Sc3Zr2Sb3 [P63/mcm] / r²SCAN+rVV10 / net spin moment: 0.00 μ_B/atom
Au2Ge [Pbcn] / DFT (r2SCAN) / net spin moment: 0.00 μ_B/atom
MnCdSb [P4/nmm] / DFT (r2SCAN) / net spin moment: 0.00 μ_B/atom
KYTe2 [#166] / r²SCANh / net spin moment: 0.00 μ_B/atom
Cs16Ag8LuSc7Br48 [#225] / HSEsol / net spin moment: 0.00 μ_B/atom
HfTiO4 [#2] / DFT (r2SCAN) / net spin moment: 0.00 μ_B/atom
Ga16MoSi15O48 [P312] / DFT (r2SCAN) (remark: the magnetic order is undecided) / net spin moment: 0.03 μ_B/atom
AgCd2AlSe2S2 [#8] / r²SCAN+rVV10 / net spin moment: 0.00 μ_B/atom
Cu3SiTe4 [#121] / DFT (r2SCAN) / net spin moment: 0.00 μ_B/atom
Rb3Sc2Cl9 [#167] / r²SCAN+rVV10 / net spin moment: 0.00 μ_B/atom
CaPd2As [Pnma] / DFT (PBEsol) / net spin moment: 0.00 μ_B/atom
SrHg7Zn24Se32 [Cm] / HSEsol / net spin moment: 0.00 μ_B/atom
Sm2RuOs3 [#194] / DFT (r2SCAN) (remark: 4f moments left out) / net spin moment: 0.00 μ_B/atom
orthorhombic LaGaO3 / hybrid DFT (HSE06) / net spin moment: 0.00 μ_B/atom
Ca3Ga2Si3O12 [#230] / hybrid DFT (HSE06) / net spin moment: 0.00 μ_B/atom
Cd11V(CN2)12 [C2/m] / B3LYP (remark: the magnetic order is undecided) / net spin moment: 0.06 μ_B/atom
Y12MgCo5 [#71] / DFT (r2SCAN) / net spin moment: 0.00 μ_B/atom
LiAsN2 [#33] / DFT (r2SCAN) / net spin moment: 0.00 μ_B/atom
ScZrN2 [R-3m] / DFT (r2SCAN) / net spin moment: 0.00 μ_B/atom
ZnGa2SnN4 [#121] / DFT (r2SCAN) / net spin moment: 0.00 μ_B/atom
La23RhAl72 [P-6m2] / DFT (PBEsol) / net spin moment: 0.00 μ_B/atom
VW23Rh48 [#6] / DFT (r2SCAN) / net spin moment: 0.00 μ_B/atom
La2CuGe6 [#38] / DFT (r2SCAN) / net spin moment: 0.00 μ_B/atom
ZnBeTe2 [#122] / r²SCAN+rVV10 / net spin moment: 0.00 μ_B/atom
TbAl3 [#166] / DFT (r2SCAN) (remark: 4f moments left out) / net spin moment: 0.00 μ_B/atom
GdB [#63] / r²SCAN+rVV10 / net spin moment: 0.00 μ_B/atom
γ-brass Ag5Zn8 / DFT (PBEsol) / net spin moment: 0.00 μ_B/atom
Zn2FeAl3O8 [#166] / DFT (r2SCAN) / net spin moment: 0.00 μ_B/atom
Cu2ZrSe3 [C2/m] / DFT (r2SCAN) / net spin moment: 0.00 μ_B/atom
Sr12HgCo5Si12O42 [#1] / r²SCANh (remark: the magnetic order is undecided) / net spin moment: 0.04 μ_B/atom
C14 Laves phase BaMg2 / r²SCANh / net spin moment: 0.00 μ_B/atom
Mg3Sb2 [#164] / r²SCAN+rVV10 / net spin moment: 0.00 μ_B/atom